Ag8Ga7AlSe8S8 in P1 | r2SCANh | theoretical band gap Eg: 1.94 eV
yttrium nitride (Y2N) in R-3m, (10-14) slab | r2SCAN+rVV10 | E_surf: 1.19 J m-2
bismuth gallium vanadium oxide (Bi7GaV24O72) in C2, without spin polarization | r2SCAN | theoretical band gap Eg: 2.55 eV
intermetallic Nb5V2 in I4/mmm | r2SCAN | volumetric mass density: 7.91 g/cm^3 | decomposition energy (negative if stable): 56 meV atom⁻¹ | atomisation energy per atom: 5.90 eV/atom | total DOS at the Fermi energy: 1.11 per eV per atom
Ag2HgSnTe3S in P1, (010) surface | r2SCAN+rVV10 | E_surf: 0.35 J m-2
ordered Mg0.5Cd0.5SnP2 (102) in I-4 | r2SCAN | E_surf: 0.78 J m-2
intermetallic BaPt2Zn9 (210) in I4_1/amd | r2SCAN | E_surf: 0.97 J m-2
Zn3Ni2Mn4O12 in C2/c | r2SCAN+U | bulk elastic modulus: 183 GPa
TiGe2 in P6222, (22-43) surface | r2SCAN | E_surf: 1.44 J m-2
iron tin silicide (Fe6Sn2Si) in P-62m | r2SCAN | V/N: 14.0 Å3/atom
Ca2GeS4 in Pnma | r2SCAN | shear modulus μ: 20 GPa | Young's modulus: 52 GPa
yttrium scandium oxide (Y3ScO6) in Ia-3 | r2SCAN | electronic dielectric permittivity εel (r2SCAN meta-GGA): 3.89
Cu12IrO16P3 in P1 | r2SCAN | net magnetic moment μ: 0.00 Bohr magnetons per atom
mercury aluminum sulfide (HgAl2S4) in I-4 | HSE06 | theoretical minimum direct band gap: 3.25 eV | theoretical E_gap with SO coupling: 3.15 eV | volumetric mass density: 3.98 g/cm^3 | decomposition energy (negative if stable): -33 meV atom⁻¹ [expt.: density = 4.11 g/cm³ (tetragonal, chalcopyrite type, X-ray density)]
β-As2Te3 in R-3m | HSE06 | theoretical minimum direct band gap: 0.56 eV | theoretical E_gap with SO coupling: 0.40 eV [expt.: As2Te3 (amorphous): optical gap = 0.83 eV (298 K, from (αħω)^1/2 extrapolation); As2Te3 (monoclinic, C2/m): band gap = 1.0 eV (0 K)]
sodium boride (NaB3) in P4/mbm, palladium-on-sodium substitution | r2SCAN, against HSE06's band edges | donor energy level below the bottom of the conduction band: 1.37 eV | defect acceptor level above the valence band edge: 1.04 eV | deepest defect transition level, from the nearer of the VBM and CBM: 0.51 eV
LuSc3Mn4Si4 in Pm, (102) surface | r2SCAN | E_surf: 1.76 J m-2
palladium germanide (Pd25Ge9) in P-3 | r2SCAN | V/N: 14.9 Å3/atom
Ca5Si3 in I4/mcm | r2SCAN (remark: another defect is cheaper) | formation energy E_f of the most favorable swap defect between two different elements: 3.41 eV
KBa3Pt8 in R3m | r2SCAN | shear modulus μ: 48 GPa | Young's modulus: 127 GPa
stannite CdCu2SiTe4 in I-42m | HSE06+D3 | ΔEf: -0.22 eV/atom
intermetallic YZn12 in I4/mmm | r2SCAN (remark: with most of the surface rearranged) | elongation of the Wulff polyhedron: 1 | flatness of the equilibrium crystal shape: 1.17 | area fraction of the dominant facet family in the Wulff shape: 39 % | area-weighted mean surface energy from the Wulff construction: 1.136 J m-2 | E_form (5 nm NP): -0.081 eV/atom | sphericity of the Wulff shape: 0.96
ordered ZnTe0.25Se0.5S0.25 in I-42m | G0W0 with the Wannier-Mott model (from r2SCAN) (remark: with the binding by the Wannier-Mott model) | theoretical G0W0+BSE optical gap: 2.82 eV | G0W0-BSE energy of the first direct exciton: 2.82 eV
SnCu2Se2S in Cc | r2SCAN | bulk elastic modulus: 66 GPa